DFT results

r2SCAN+rVV10 gives SiMe3(NMe2) adsorbed on bare α-quartz SiO2(0001), closed by siloxane bridges (intact molecule, surface coverage 0.70 nm^-2) a net Bader charge of the adsorbate of 0.02 e and a vacuum-level change caused by the adsorbate of -0.10 eV. r2SCAN+rVV10 predicts that TiF4 adsorbed on fluorinated α-Al2O3(0001), with 15.3 bridging F per nm² (coverage 0.73 per nm², intact) has a net Bader charge of the adsorbate of 0.00 e and a vacuum-level change caused by the adsorbate of 0.08 eV. r2SCAN+rVV10 predicts that benzaldehyde adsorbed on W(110), with half a layer of O in threefold hollows (2×1) (intact molecule, surface coverage 0.88 nm^-2) has a net Bader charge of the adsorbate of -0.84 e and an adsorbate-induced work-function shift, Δφ of -0.18 eV. r2SCAN+rVV10 gives Br2 bound to hydroxylated monoclinic HfO2(-111), areal OH densities: terminal 2.3/nm², bridging 2.3/nm² (intact molecule, surface coverage 0.76 nm^-2) a net Bader charge of the adsorbate of -0.13 e and a vacuum-level change caused by the adsorbate of 0.26 eV. rev-vdW-DF2 gives MoNBr3 adsorbed on Mo/N-terminated β-Mo2N(001) a net Bader charge of the adsorbate of -1.31 e, a work-function difference between the surface with and without the adsorbate, one adsorbate per 1.08 nm² of 0.48 eV and an upper end of the adsorbate's harmonic vibrational spectrum of 832 cm-1. rev-vdW-DF2 gives CHC on CH3C-precovered Ir(111) (4.8 CH3C/nm²) (simulation cell of 1.03 nm² in the surface plane) a net Bader charge of the adsorbate of -0.49 e, a ΔWF on adsorption of -0.18 eV and an upper end of the adsorbate's harmonic vibrational spectrum of 3142 cm-1. rev-vdW-DF2 gives SiHF on the Si-terminated (110) surface of Mo5Si3 a net Bader charge of the adsorbate of -0.13 e, a work-function difference between the surface with and without the adsorbate, one adsorbate per 1.01 nm² of 0.32 eV and an upper end of the adsorbate's harmonic vibrational spectrum of 2080 cm-1. r2SCAN+rVV10 gives tBuNH2 adsorbed on a free monolayer of MoS2 (intact molecule, surface coverage 0.72 nm^-2) a net Bader charge of the adsorbate of 0.04 e and a vacuum-level change caused by the adsorbate of -0.43 eV. rev-vdW-DF2 predicts that CH3C(CH2)NC on the mixed nickel/silicon-terminated NiSi (111) surface (remark: the surface itself rearranges) has a net Bader charge of the adsorbate of -2.49 e, a work-function difference between the surface with and without the adsorbate, one adsorbate per 1.16 nm² of -0.47 eV and an upper end of the adsorbate's harmonic vibrational spectrum of 3022 cm-1. rev-vdW-DF2 predicts that atomic nitrogen adsorbed on ruthenium (10-11) has a net Bader charge of the adsorbate of -0.94 e, a work-function difference between the surface with and without the adsorbate, one adsorbate per 0.93 nm² of 0.04 eV and an upper end of the adsorbate's harmonic vibrational spectrum of 419 cm-1. rev-vdW-DF2 predicts that SiHCl2* on Rh(111) has a net Bader charge of the adsorbate of 0.25 e, a work-function difference between the surface with and without the adsorbate, one adsorbate per 1.01 nm² of -0.30 eV and an upper end of the adsorbate's harmonic vibrational spectrum of 2126 cm-1. rev-vdW-DF2 gives CH3C(CH3)NC(CH3)NC(CH2)CH2 adsorbed on Cu(111) a net Bader charge of the adsorbate of -0.24 e, a work-function difference between the surface with and without the adsorbate, one adsorbate per 1.41 nm² of -1.41 eV and an upper end of the adsorbate's harmonic vibrational spectrum of 3108 cm-1. rev-vdW-DF2 predicts that CHNH(ads) on PtSi(011) (b < a < c setting) with outermost Si layer has a net Bader charge of the adsorbate of -1.23 e, a work-function difference between the surface with and without the adsorbate, one adsorbate per 1.58 nm² of -0.40 eV and an upper end of the adsorbate's harmonic vibrational spectrum of 3439 cm-1. r2SCAN+rVV10 predicts that Ru(EtCp)2 adsorbed on bare θ-TaN(0001), ending in Ta (coverage 1.12 per nm², intact) (remark: the program warned about an electronic state; partly dissociated, with a bond stretched by over 18%; the surface is metastable, as it has a lower form; at best metastable, as a reacted form is lower in r2SCAN+rVV10) has a net Bader charge of the adsorbate of -2.46 e and an adsorbate-induced work-function shift, Δφ of -2.32 eV. r2SCAN+rVV10 gives pyridine adsorbed on Si(100)-(2×1), with one F on each dimer atom (intact molecule, surface coverage 0.85 nm^-2) (remark: at best metastable, as a reacted form is lower in r2SCAN+rVV10) a net Bader charge of the adsorbate of 0.05 e and a vacuum-level change caused by the adsorbate of -1.73 eV. rev-vdW-DF2 predicts that adsorbed CH3N on the Ni-terminated (100) surface of δ-Ni2Si (axis convention b < a < c) has a net Bader charge of the adsorbate of -1.04 e, a work-function difference between the surface with and without the adsorbate, one adsorbate per 1.05 nm² of -0.36 eV and an upper end of the adsorbate's harmonic vibrational spectrum of 2991 cm-1. rev-vdW-DF2 gives CH3N(C)CH2CNCH3* on Co(0001) a net Bader charge of the adsorbate of -0.85 e, a work-function difference between the surface with and without the adsorbate, one adsorbate per 0.85 nm² of -1.75 eV and an upper end of the adsorbate's harmonic vibrational spectrum of 3033 cm-1. r2SCAN+rVV10 predicts that SiH3(NMe2) adsorbed on Mo(110), with half a layer of O in threefold hollows (2×1) (coverage 0.89 per nm², intact) (remark: at best metastable, as a reacted form is lower in r2SCAN+rVV10) has a net Bader charge of the adsorbate of 0.12 e and an adsorbate-induced work-function shift, Δφ of -0.84 eV. r2SCAN+rVV10 gives SiCl4 on Ge(100)-(2×1) bearing a SH–H pair on every dimer in the same-side (non-alternating) arrangement along the row (intact molecule, surface coverage 0.78 nm^-2) a net Bader charge of the adsorbate of -0.01 e and a vacuum-level change caused by the adsorbate of -0.06 eV. r2SCAN+rVV10 gives the WF6 adsorption complex on Si0.5Ge0.5(100)-(2x1) at an chlorine coverage of one atom per dimer atom (intact molecule, surface coverage 0.82 nm^-2) (remark: one random arrangement of the alloy) a net Bader charge of the adsorbate of -0.05 e and a vacuum-level change caused by the adsorbate of -0.02 eV. r2SCAN+rVV10 predicts that HCl(ads) on β-Si3N4(10-10), surface termination 4.5 NH2/nm² + 4.5 NH/nm² (intact molecule, surface coverage 0.76 nm^-2) (remark: at best metastable, as a reacted form is lower in r2SCAN+rVV10) has a net Bader charge of the adsorbate of 0.00 e and a vacuum-level change caused by the adsorbate of -0.22 eV. rev-vdW-DF2 predicts that Ti(N(CH3)2)2Cp adsorbed on Al-terminated Al3Ti(110) has a net Bader charge of the adsorbate of -0.66 e, a work-function difference between the surface with and without the adsorbate, one adsorbate per 1.87 nm² of -0.68 eV and an upper end of the adsorbate's harmonic vibrational spectrum of 3157 cm-1. rev-vdW-DF2 gives SiH3SiH on the mixed cobalt/silicon-terminated CoSi (100) surface a net Bader charge of the adsorbate of 0.15 e, a work-function difference between the surface with and without the adsorbate, one adsorbate per 1.17 nm² of 0.13 eV and an upper end of the adsorbate's harmonic vibrational spectrum of 2088 cm-1. r2SCAN+rVV10 gives MoCl5 precursor or reactant on an unpassivated monoclinic ZrO2(-111) surface (intact molecule, surface coverage 0.75 nm^-2) (remark: at best metastable, as a reacted form is lower in r2SCAN+rVV10) a net Bader charge of the adsorbate of -0.45 e, a vacuum-level change caused by the adsorbate of 0.82 eV and an absolute net spin population of the adsorbate from Hirshfeld analysis of 1.03 μB. r2SCAN+rVV10 predicts that ZnEt2 adsorbed on fluorinated β-Ga2O3(010), with 2.9 terminal F and 8.7 bridging F per nm² (intact molecule, surface coverage 0.73 nm^-2) (remark: the surface is metastable, as it has a lower form; at best metastable, as a reacted form is lower in r2SCAN+rVV10; a bond of the surface opens) has a net Bader charge of the adsorbate of 0.49 e and a vacuum-level change caused by the adsorbate of -1.06 eV. r2SCAN+rVV10 gives SiCl4 on clean Ni(100) (intact molecule, surface coverage 1.04 nm^-2) (remark: at best metastable, as a reacted form is lower in r2SCAN+rVV10) a net Bader charge of the adsorbate of -0.05 e, an adsorbate-induced work-function shift, Δφ of -0.96 eV and an absolute net spin population of the adsorbate from Hirshfeld analysis of 0.03 μB. r2SCAN+rVV10 predicts that HfCp(NMe2)3 adsorbed on 4H-SiC(0001), with one OH on each top Si atom (intact molecule, surface coverage 1.02 nm^-2) (remark: an idealized termination) has a net Bader charge of the adsorbate of 0.04 e and a vacuum-level change caused by the adsorbate of -0.18 eV. r2SCAN+rVV10 predicts that SiMeCl3 adsorbed on hydroxylated anatase TiO2(001), with 4.7 terminal OH per nm² (intact molecule, surface coverage 0.78 nm^-2) (remark: the real surface's reconstruction is left out) has a net Bader charge of the adsorbate of 0.17 e and a vacuum-level change caused by the adsorbate of -0.07 eV. r2SCAN+rVV10 predicts that 3-hexyne adsorbed on bare monoclinic WO3(001) (intact molecule, surface coverage 0.92 nm^-2) (remark: the gap nearly closes, so it's sensitive to the cell and method) has a net Bader charge of the adsorbate of 1.39 e and a vacuum-level change caused by the adsorbate of -1.38 eV. r2SCAN+rVV10 gives H2O adsorbed on hydroxylated MgO(111), with 13.1 bridging OH per nm² (intact molecule, surface coverage 1.09 nm^-2) a net Bader charge of the adsorbate of -0.05 e and a vacuum-level change caused by the adsorbate of 0.47 eV. rev-vdW-DF2 predicts that Co(cyclo[CCHCHCHCH])Cp adsorbed on Al/Co-terminated CoAl(110) has a net Bader charge of the adsorbate of -0.93 e, a work-function difference between the surface with and without the adsorbate, one adsorbate per 1.6 nm² of -0.72 eV and an upper end of the adsorbate's harmonic vibrational spectrum of 3150 cm-1. rev-vdW-DF2 predicts that CCCCC on the mixed aluminum/rhodium-terminated RhAl (110) surface has a net Bader charge of the adsorbate of -1.71 e, a work-function difference between the surface with and without the adsorbate, one adsorbate per 1.01 nm² of 0.14 eV and an upper end of the adsorbate's harmonic vibrational spectrum of 1791 cm-1.